Calculated properties

## zinc-blende ZnS in No. 216, Sb on the Zn site
HSE06 results
distance from the Sb atom to its nearest neighbour, S (charge +3): 2.37 Å
displacement of the Sb atom from the lattice site (charge +3): 0.00 Å
distance from the Sb atom to its nearest neighbour, S (charge +2): 2.47 Å
displacement of the Sb atom from the lattice site (charge +2): 0.03 Å
distance from the Sb atom to its nearest neighbour, S (charge +1): 2.53 Å
displacement of the Sb atom from the lattice site (charge +1): 0.33 Å